Computed values

[DFT (PBE)] SrHfBi₂Sb₄ (space group P4/mmm): V/N = 29 Å³ per atom